First-principles data

PBE0-D3(BJ)//ωB97X-D3(BJ) gives the gas-phase dissociation GeHMe → GeMe + H (remark: not checked against measurements) an energy required to break the bond at T = 0 K of 2.79 eV.

HSE06 predicts that N on O's site in amorphous Ga-Zn oxide (Ga:Zn = 1:5) (at an O site originally bonded to Ga at 1.81 Å, Zn at 1.86 Å, Zn at 1.92 Å) (remark: a learned potential made the glass; not checked against measurements, and a related check on crystals missed; one site in one model; includes a lasting rearrangement of the glass) has a (+/-) level relative to the valence band maximum of 2.04 eV.

r2SCAN+rVV10 predicts that an unsupported ultrathin film of alpha-phase Al2O3 (corundum, R-3c) consisting of 6 cation layers parallel to (11-20) (Miller indices referred to a 4.8 × 4.8 × 13.0 Å cell, NH substituted for O, 2 per 36 Å² surface cell on each side) (remark: not checked against measurements) has a cation interlayer relaxation Δd_1,2 vs. bulk (counted from the surface inward, top and bottom averaged) of -2.5 %, a cation interlayer relaxation Δd_2,3 vs. bulk (counted from the surface inward, top and bottom averaged) of 0.5 % and a cation interlayer relaxation Δd_3,4 vs. bulk (counted from the surface inward, top and bottom averaged) of 0.0 %.

CCSD(T)//PBE0-D3(BJ) gives the gas-phase reaction SiCl(OiPr)3 → SiCl(OiPr)2 + OiPr (remark: not checked against measurements) a BDE_298 of 529.1 kJ/mol.

ωB97M-V//ωB97X-D3(BJ) predicts that the gas-phase dissociative electron attachment e⁻ + SnMe(NH2)3 → SnMe(NH2)2⁻ + NH2 (remark: not checked against measurements) has a thermochemical threshold at 0 K of 1.37 eV.

r2SCAN+rVV10 gives the band of the bend of OH bonded to Ga (the lower in wavenumber of 2 such; one mode per cell) on amorphous InGaZnO4 with 6.9 OH/nm² (1.2 nm² surface cell) (remark: such values missed their lab check in r2SCAN+rVV10; one small patch, and a learned potential made the glass) a harmonic vibrational wavenumber ν̃ of 821 cm⁻¹.

rev-vdW-DF2 predicts that Ag grown pseudomorphically on Nb(100) (remark: the same calculation in r2SCAN+rVV10 missed its lab check on wetting) has a wetting energy per atom for monolayer 1 (relative to unstrained bulk metal, negative if wetting is favorable) of -0.48 eV, an energy per atom to add ML 2, referenced to strain-free bulk metal of -0.12 eV, an energy per atom to add ML 3, referenced to strain-free bulk metal of 0.05 eV, a Δγ = (E_ML/sub − E_sub − N E_bulk)/A of -0.71 J m⁻², a binding energy per atom of the first monolayer relative to free atoms (positive = bound) of 3.24 eV and an energy of the substrate-capped first monolayer relative to the uncapped overlayer, per film atom of 1.92 eV.

DD-r2SCAN predicts that diffusion of the As_Si-V_Si complex in 4H-carborundum (path: the lowest for long-range travel within one plane, charge -2) (remark: not checked against measurements) has an activation barrier for hopping of 3.10 eV.

r2SCAN-D4//ωB97X-D3(BJ) predicts that gaseous Mn(MeCp)(CO)2 (name: dicarbonyl(methylcyclopentadienyl)manganese) (remark: not checked against measurements; a ground state's spin is unsure) has a vertical IP of 7.10 eV, a vertical electron affinity (VEA) of 1.15 eV and an electron affinity E(optimized neutral) − E(optimized anion) of 1.57 eV.

PBEsol ΔSCF on r2SCAN+rVV10 geometries gives an N atom (in C6H20N4Ta; bonded to 2 H and Ta; accepting an H bond from N) of the adsorbed product of the step N-Ta(NMe2)4* + NH3 → N-Ta(NH2)(NMe2)3* + HNMe2 (earlier: Ta(NMe2)5 binds at N-H and loses NMe2 as HNMe2) on β-Si3N4(0001) (6.0 NH2/nm², 6.0 NH/nm²) (surface coverage 0.67 nm⁻²) (remark: not checked against measurements; the product may have lower forms) a N 1s CLS relative to N coordinated to 3 H in an isolated NH3 molecule of -3.59 eV.

PBEsol on HSE06 geometries gives a N interstitial (N_i) in monoclinic zirconium(IV) oxide [#14] (charge 0, spin 1/2, about C1 symmetry, nucleus: O with 3 Zr at 2.05 to 2.13 Å, 3.68 Å from the atom with the most spin) (remark: this charge is never the stable one) an a_iso(¹⁷O) of -2.42 MHz, an anisotropic ¹⁷O hyperfine coupling constant b (A∥ = a + 2b) of -2.12 MHz, a C_Q(¹⁷O) of -0.74 MHz and a net spin within the atom's Voronoi cell of 0.013 electrons.

LAK on r2SCAN geometries gives an O atom (bonded to 3 In and 1 Ga; 3.12 Å from the defect) at an O vacancy holding two H (charge +2; as one H on metal and a hydroxyl; the missing O was bonded to 3 In and 1 Ga; nearest metals In at 2.2 Å, In at 2.2 Å, In at 2.3 Å, Ga at 2.4 Å and In at 3.1 Å) in amorphous In-Ga-Zn oxide (In:Ga:Zn = 4:1:1) (remark: such values missed their lab check; a learned potential made the glass) a ¹⁷O quadrupole coupling constant (C_Q) of -1.76 MHz.

transition-state theory on optB88-vdW//r2SCAN+rVV10 predicts that the reaction OH* + Hacac → acac* + H2O (Hacac = acetylacetone (enol)) on amorphous HfO2 with 6.7 OH/nm² (in-plane cell area 1.19 nm², pressure of the gas 10 Pa) (remark: not checked against measurements; one patch of a glass that a learned potential made) has an E_a,des of the gaseous product at 250 °C (Arrhenius) of 0.60 eV and a base-10 logarithm of the product desorption rate constant in s⁻¹ at 250 °C of 10.5.

HSE06 predicts that interstitial carbon near the interfaces of SiO2 on the polar basal faces of 4H-SiC (0.6 Å into the amorphous SiO2 from interface 2, the C face, (000-1), of 4H-SiC against SiO2, bonded to 1 C + 2 O at charge +2, bonded to 1 C + 1 H + 1 O + 1 Si at charge -2, Fermi level at the VBM of 4H-SiC, against graphite) (remark: one site in one model; includes a wider rearrangement of the stack; the defect moves or rebonds away from this site; not checked against measurements) has a formation energy of the -2 charge state of 9.16 eV.

optB88-vdW//rev-vdW-DF2 predicts that the reaction H2* → 2 H* on Mo(110) precovered with 1.7 (CH3)3CN per nm² (1.75 nm² cell) (remark: not checked against measurements) has a ΔE_rxn (species adsorbed separately) of -1.11 eV.

harmonic transition-state theory on RPBE//rev-vdW-DF2 predicts that scission of a ring bond in cyclo[C(CHC)CCCHCH]*, yielding CCHCHC(C)CHC*, on Ir(111) (remark: the saddle has no imaginary mode on a rigid slab; DFT didn't follow the whole path) has a log10 of the forward rate coefficient in s⁻¹ at 200 °C of 10.6, a log10 of the forward rate coefficient in s⁻¹ at 300 °C of 11.0, a log10 of the forward rate coefficient in s⁻¹ at 400 °C of 11.3 and a log₁₀ of the backward rate constant k_b (s⁻¹) at 300 °C of 5.4.

transition-state theory on HSE06-D3(BJ)//r2SCAN+rVV10 predicts that tricarbonyl(trimethylenemethane)ruthenium adsorbed on a full inhibitor layer of HCOOH (bound by HCOOH + OH* → CHO2* + H2O; 1.4 per nm²) on methylated amorphous SiO2 with 2.8 × 10¹⁴ Si-CH3/cm² and 1.4 × 10¹⁴ OH/cm² (SiOCH model) (in-plane cell area 1.45 nm², pressure of the gas 10 Pa) (remark: not checked against measurements; one patch of a glass that a learned potential made; the slab may have a lower form; with estimated vibrations) has a lg θ_eq for molecular adsorption at 250 °C, with no reactions considered of -9.0.

RPBE on r2SCAN+rVV10 geometries gives a tetragonal PbTiO3(001) thin film (space group P4mm) with copper (001) top and bottom electrodes shorted together (17 cation planes thick, ending in PbO, fcc Cu strained to fit the film, abrupt single-domain model) (remark: the same calculation in HSE06 missed its lab check; the electrode is strained by up to 8.7%; a band edge is near the Fermi level in r2SCAN+rVV10, so carriers may spill into the film) an electron barrier Φ_e at the interface with negative bound polarization charge of 1.19 eV, a Schottky barrier for electrons Φ_Bn (P toward the contact) of 0.14 eV, a depth of the valence-band maximum below the electrode Fermi level (P away from the interface) of 0.55 eV and a hole SBH at the interface on the head side of the polarization vector of 1.60 eV.

HSE06 on r2SCAN+rVV10 geometries gives tetragonal (P42/nmc) Hf0.5Zr0.5O2 co-doped with Y on 6.25% and Sc on 6.25% of the cation sites, with compensating vacancies on 3.12% of the O sites (σ = 0, single SQS configuration, Hf14Zr14Y2Sc2O62) (remark: not checked against measurements) a calculated band gap (counting any defect levels) of 5.7 eV.

HSE06 gives wurtzite GaN doped with 41.7% In on the cation sites (cell and ions relaxed to zero stress, one Ga28In20N48 SQS cell, single ferroelectric domain) (remark: the same calculation in r2SCAN+rVV10 missed its lab check) a d33 of 4.3 pm/V, a d31 of -2.2 pm/V, a d15 of -4.5 pm/V and a substrate-clamped piezoelectric response d33,f along c of 3.00 pm/V.

HSE06 (relaxed in HSE06) gives N on O's site in amorphous In-Ga-Zn oxide (In:Ga:Zn = 5:1:6) (at an O site originally bonded to Zn at 1.97 Å, In at 2.05 Å, In at 2.12 Å, Zn at 2.33 Å) (remark: a learned potential made the glass; not checked against measurements, and a related check on crystals missed; the RPA puts such levels lower in energy; one site in one model) a (+/-) level's depth below the conduction band minimum of 0.67 eV.

LAK on r2SCAN geometries predicts that an H atom (of a hydroxyl; nearest O at 0.981 and 1.80 Å; its O has In at 2.12 Å (which has 5 O), In at 2.14 Å (5 O)) at interstitial H (charge +1; as a hydroxyl; nearest metals In at 2.6 Å, In at 2.7 Å, In at 2.7 Å, Zn at 2.9 Å and Ga at 3.0 Å) in amorphous In-Ga-Zn oxide (In:Ga:Zn = 3:1:2) (remark: such values missed their lab check, which had only other elements; a learned potential made the glass; the structure isn't a minimum in HSE06) has a nuclear quadrupole coupling constant C_Q of ²H of 0.240 MHz and a η_Q of 0.08.

B3LYP-D4/C-PCM predicts that the intermediate in the aqueous cleavage of the Si-O bond of Si(OH)2-O in the ring Si(OH)2O(SiH2O)3 (a cluster model of SiO2) by HF2⁻ (3 further explicit waters, etchant at 1 mol/L, associative path; at this point: adduct) has a r(Si–O_leaving) of 1.684 Å, a new Si–F bond length of 1.779 Å and an angle between the newly formed bond and the leaving-group bond of 89 deg.

PBEsol gives an isolated Al adatom at an Ge-alloyed A-type step edge on Al(111) (Ge in alternate edge sites) (remark: the same calculation in r2SCAN+rVV10 missed its lab check on metal adatoms; the adatom is metastable, as it's lower once it enters or rearranges the surface; the added element's arrangement is assumed) an E_ads(step foot) relative to the gas-phase atom (negative = exothermic) of -3.526 eV.